When LaPd2Si (space group Pnma) is calculated with r²SCAN, the La 5d projected DOS at the Fermi level (states/eV per La atom) is 0.52, the La 4f projected DOS at the Fermi level (states/eV per La atom) is 0.055, the Pd 4d projected DOS at the Fermi level (states/eV per Pd atom) is 0.18 and the Si 3p projected DOS at the Fermi level (states/eV per Si atom) is 0.42. We ran r²SCAN on Al2Ir2Si (space group P-3m1) and found that its total DOS at the Fermi energy calculated with SOC is 0.37 per eV per atom and its atomization energy per atom with SOC is 5.71 eV per atom. When PuAgH2Br8 (space group P-1) is calculated with HSE06, the calculated Eg is 0.81 eV. When Ga5Ni2Sr (space group Immm) is calculated with r²SCAN, the interband contribution to ε2 at 3 eV is 13 and the interband contribution to ε2 at 5 eV is 7.4. When PuNp2Tl3Se6 (space group C2/m) is calculated with r²SCAN+rVV10, the splitting between the top valence band and the next same-spin band is 0.09 eV. We ran r²SCAN+rVV10 on Np2CeNa2S6 (space group C2/m) and found that its net spin moment is 0.73 μB per atom. We ran r²SCAN on Ru6CrSc5 (space group Immm) and found that its average partial charge on scandium by Bader partitioning is 1.48 e, its average partial charge on chromium by Bader partitioning is 0.72 e and its average partial charge on ruthenium by Bader partitioning is -1.35 e. When Ni4SmSi (space group Cmmm) is calculated with r²SCAN, the avg. Bader vol. (Sm) is 16.5 Å3, the avg. Bader vol. (Ni) is 12.9 Å3 and the avg. Bader vol. (Si) is 13.4 Å3. When HoRbTe2 (space group R-3m) is calculated with r²SCAN+rVV10, the electron effective mass mn* (density of states) is 1.3 m₀, the electron effective density of states (Nc) at 300 K is 3.8e+19 cm⁻³, the splitting between the lowest and second-lowest conduction bands is 1.91 eV, the effective hole mass is 0.51 m₀, the density of states effective mass of holes is 1.1 m₀ and the effective density of states at the valence band edge at 300 K is 2.7e+19 cm⁻³. We ran HSE06 on C20H34N4O8 (space group P-1) and found that its calculated Eg is 4.87 eV. We ran r²SCAN on ZnPt4La (space group Cmmm) and found that its Drude plasma energy ħΩ_p is 5.25 eV, its vF,rms is 6.86 ×10⁵ m/s, its ρ0 × λ is 12.8 ×10⁻¹⁶ Ω m², its ħω_p,min is 4.56 eV, its maximum plasma frequency is 6.03 eV and its product of bulk resistivity and mean free path (ρ0λ) along the optimal axis is 10.0 ×10⁻¹⁶ Ω m². When AuNa3O2 (space group P4_2/mnm) is calculated with r²SCAN, the electron mass m* in the basal (ab) plane is 1.4 m₀ and the c-axis electron effective mass is 1.7 m₀.